| crystal | space group | case | method | result |
|---|---|---|---|---|
| AlCuCo | I4mm | - | PET-OMat-S (machine-learned potential) | elastic constant C44 113.6 GPa; Poisson's ratio (Hill average) 0.306; longitudinal speed of sound in a polycrystal 5.918 km/s; transverse speed of sound in a polycrystal 3.128 km/s; elastic Debye temperature 455.5 K |
| Re3Ru | Imm2 | -3.6% uniaxial strain along [001], other dimensions held | PBEsol | density of states within about 0.2 eV of the Fermi level 0.716 states/eV per atom; mean Fermi velocity 5.171 10⁵ m/s; energy relative to the unstrained cell 42.01 meV/atom; uniaxial stress, positive in tension -27.30 GPa |